Calculated properties

When tetragonal HfSc8 in I4/mmm, #139 is calculated with r2SCAN meta-GGA, the Sc–Sc nearest-neighbor distance is 3.16 Å and the closest Sc–Hf contact distance is 3.21 Å. We ran r2SCAN meta-GGA on orthorhombic BaCrN4Pu2 in Cmcm, #63 and found that its closest Cr–N contact distance is 1.86 Å, its closest Pu–N contact distance is 2.33 Å and its closest Ba–N contact distance is 2.95 Å. We ran r2SCAN meta-GGA on orthorhombic Hf3NbRu4 in Pmmm, #47 and found that its closest Nb–Ru contact distance is 2.75 Å and its closest Hf–Ru contact distance is 2.76 Å. We ran r2SCAN meta-GGA on K3NpO2F5 in I41/a and found that its closest Np–O contact distance is 1.80 Å, its closest Np–F contact distance is 2.23 Å and its closest K–F contact distance is 2.53 Å. We ran r2SCAN+rVV10 on monoclinic F8Ge2Np in C2/m, #12 and found that its closest Ge–F contact distance is 1.84 Å and its closest Np–F contact distance is 2.10 Å. When orthorhombic Au6Cu5V in Immm, #71 is calculated with r2SCAN meta-GGA, the closest Cu–Au contact distance is 2.66 Å and the closest V–Au contact distance is 2.75 Å. When monoclinic Ge3Pt4Si in Pm, #6 is calculated with r2SCAN meta-GGA, the closest Pt–Si contact distance is 2.39 Å and the closest Pt–Ge contact distance is 2.48 Å. We ran r2SCAN meta-GGA on trigonal Cr4Se8Ti in P-3m1, #164 and found that its closest Cr–Se contact distance is 2.48 Å and its closest Ti–Se contact distance is 2.57 Å. When monoclinic C21H16O3 in P2_1, #4 is calculated with r2SCAN+rVV10, the closest C–H contact distance is 1.08 Å, the closest C–O contact distance is 1.21 Å and the C–C nearest-neighbor distance is 1.37 Å. When cubic Cu3S3Tl in Pm-3n, #223 is calculated with r2SCAN meta-GGA, the closest Cu–S contact distance is 2.28 Å and the closest Tl–Cu contact distance is 3.60 Å. When triclinic Cu3MgO14V4 in P1, #1 is calculated with r2SCAN meta-GGA, the closest V–O contact distance is 1.64 Å, the closest Cu–O contact distance is 1.89 Å and the closest Mg–O contact distance is 1.99 Å. We ran r2SCAN+rVV10 on monoclinic CeK2MgTe4 in P2/m, #10 and found that its closest Mg–Te contact distance is 3.02 Å, its closest Ce–Te contact distance is 3.06 Å and its closest K–Te contact distance is 3.45 Å. When tetragonal AgTbTe2 in P-42_1m, #113 is calculated with r2SCAN+rVV10, the closest Ag–Te contact distance is 2.89 Å and the closest Tb–Te contact distance is 3.02 Å. When trigonal Br9Rb3Tl2 in P-3m1, #164 is calculated with r2SCAN+rVV10, the closest Tl–Br contact distance is 2.64 Å and the closest Rb–Br contact distance is 3.79 Å. When hexagonal GeMg4Pt2Si in P-6m2, #187 is calculated with r2SCAN meta-GGA, the closest Pt–Ge contact distance is 2.50 Å, the closest Pt–Si contact distance is 2.50 Å, the Mg–Mg nearest-neighbor distance is 2.80 Å and the closest Mg–Pt contact distance is 2.83 Å. We ran r2SCAN+rVV10 on monoclinic AcNa3Sc2Te6 in C2/m, #12 and found that its closest Sc–Te contact distance is 2.96 Å, its closest Na–Te contact distance is 3.07 Å and its closest Ac–Te contact distance is 3.26 Å. We ran r2SCAN meta-GGA on tetragonal AlSc2Y in P4/mmm, #123 and found that its Sc–Sc nearest-neighbor distance is 3.22 Å and its closest Y–Al contact distance is 3.22 Å. When monoclinic C4H8N2O6U in C2/c, #15 is calculated with r2SCAN+rVV10, the closest N–H contact distance is 1.02 Å, the closest H–C contact distance is 1.09 Å, the closest C–O contact distance is 1.28 Å, the closest N–O contact distance is 1.35 Å and the closest U–O contact distance is 1.78 Å. When C24H32N4O6 in P-1 is calculated with r2SCAN+rVV10, the closest H–N contact distance is 1.02 Å, the closest H–O contact distance is 1.02 Å, the closest C–H contact distance is 1.08 Å, the closest C–O contact distance is 1.22 Å, the closest C–N contact distance is 1.34 Å and the C–C nearest-neighbor distance is 1.38 Å. We ran r2SCAN meta-GGA on MoCo2Zn2 in Cmmm and found that its closest Co–Zn contact distance is 2.52 Å and its closest Mo–Co contact distance is 2.59 Å. We ran r2SCAN meta-GGA on Ti4FeGe3 in I4/mcm and found that its Fe–Fe nearest-neighbor distance is 2.49 Å, its Ge–Ge nearest-neighbor distance is 2.49 Å, its closest Fe–Ge contact distance is 2.51 Å and its closest Ti–Ge contact distance is 2.64 Å. When tetragonal IrRu2Ti3 in P4/mmm, #123 is calculated with r2SCAN meta-GGA, the closest Ti–Ru contact distance is 2.64 Å and the closest Ti–Ir contact distance is 2.69 Å. When trigonal Ba4I3Te2 in P-3m1, #164 is calculated with r2SCAN+rVV10, the closest Ba–I contact distance is 3.42 Å and the closest Ba–Te contact distance is 3.44 Å. When tetragonal CuGe2RhSr in I-4m2, #119 is calculated with r2SCAN meta-GGA, the closest Cu–Ge contact distance is 2.46 Å, the closest Rh–Ge contact distance is 2.46 Å and the closest Sr–Ge contact distance is 3.30 Å. When tetragonal MoNiPt14 in P4/mmm, #123 is calculated with r2SCAN meta-GGA, the closest Mo–Pt contact distance is 2.72 Å, the closest Ni–Pt contact distance is 2.72 Å and the Pt–Pt nearest-neighbor distance is 2.72 Å. When BaLaB12 in Fm-3m is calculated with r2SCAN meta-GGA, the B–B nearest-neighbor distance is 1.70 Å, the closest Ba–B contact distance is 3.09 Å and the closest La–B contact distance is 3.09 Å. We ran r2SCAN+U on triclinic Cl6FeGeNa2 in P1, #1 and found that its closest Fe–Cl contact distance is 2.41 Å, its closest Ge–Cl contact distance is 2.52 Å and its closest Na–Cl contact distance is 2.72 Å. We ran r2SCAN meta-GGA on monoclinic Ca2GeZn in P2_1/m, #11 and found that its closest Zn–Ge contact distance is 2.66 Å and its closest Ca–Zn contact distance is 3.07 Å. When orthorhombic AcLiO4Si in Pnma, #62 is calculated with r2SCAN meta-GGA, the closest Si–O contact distance is 1.62 Å, the closest Li–O contact distance is 1.96 Å and the closest Ac–O contact distance is 2.51 Å. When tetragonal CoMn8 in I4/mmm, #139 is calculated with r2SCAN meta-GGA, the closest Mn–Co contact distance is 2.57 Å and the Mn–Mn nearest-neighbor distance is 2.61 Å. When orthorhombic In4La3 in Immm, #71 is calculated with r2SCAN meta-GGA, the In–In nearest-neighbor distance is 2.76 Å and the closest La–In contact distance is 3.40 Å. We ran r2SCAN+U+rVV10 on monoclinic CaCl8CsFe2 in C2/m, #12 and found that its closest Fe–Cl contact distance is 2.22 Å, its closest Ca–Cl contact distance is 2.70 Å and its closest Cs–Cl contact distance is 3.46 Å.